First-principles data

rev-vdW-DF2 predicts that an ultrathin sheet of tetragonal ferrous telluride [No. 129] (1L nanosheet) has a largest spin moment on one atom of 1.887 μB.

LDA predicts that rhombohedral vanadium tribromide [No. 148] has a largest spin moment on one atom of 1.801 μB.

HSE06 gives cubic manganese disulphide [No. 227] a largest spin moment on one atom of 3.355 μB. Experimentally, MnS2 (Pa-3) has an ordered moment of 5 μB (for Mn, 4.2 K).

PBE gives substitutional Zn on the In site in rhombohedral AlInS3 [No. 155] (site fraction 1/6) a largest spin moment on one atom of 0.079 μB.

PBE gives substitutional P on the Te site in rhombohedral BiKTe2 [No. 166] (-0.8% biaxial strain in the (0001) plane, 1/14 doping) a largest spin moment on one atom of 0.094 μB.

r2SCAN predicts that substitutional Bi on the Mo site in 2H-moly disulfide [No. 194] (+1% biaxial strain in the (0001) plane, 1/8 doping) has a largest spin moment on one atom of 0.233 μB.

PBE predicts that substitutional Nb on the Hf site in hafnon (hafnium(IV) silicate) (25% Nb substitution) (remark: doubtful) has a largest spin moment on one atom of 0.775 μB.

PBEsol predicts that neutral H at an interstitial site in monoclinic yttrium orthoniobate [No. 13] (24 atoms/cell) (remark: doubtful) has a largest spin moment on one atom of 0.234 μB.

PBEsol predicts that substitutional N on the O site (3-fold site) in polar orthorhombic zirconium(IV) oxide (site fraction 1/16) (remark: doubtful: two programs disagree under PBEsol) has a largest spin moment on one atom of 0.582 μB.

PBE predicts that N substituting for O (site 3 of 3) in Ta2O5 [Cmmm] (5% N) (remark: doubtful) has a largest spin moment on one atom of 0.465 μB.

HSE06 gives an ultrathin sheet of monoclinic CrPSe4 [No. 12] (2-layer slab) a largest spin moment on one atom of 3.159 μB.

PBEsol gives the neutral Ta self-interstitial in orthorhombic trilithium tantalate [No. 31] (32 atoms/cell) (remark: doubtful) a largest spin moment on one atom of 0.147 μB.

PBE+D4 predicts that a neutral missing As atom (site 6 of 7) in monoclinic Al6As7Ga [No. 8] (42 atoms/cell) has a largest spin moment on one atom of 0.313 μB.

PBEsol gives a neutral Ba vacancy in BaZrO3 [I4/mcm] (30-atom cell) a largest spin moment on one atom of 0.132 μB.

PBEsol+U predicts that the monoclinic F4MnNa (001) surface [No. 14] (8.4 Å thick film) has a largest spin moment on one atom of 3.791 μB.

rSCAN gives a sheet of CrSiS3 (remark: not the ground state) a largest spin moment on one atom of 3.054 μB.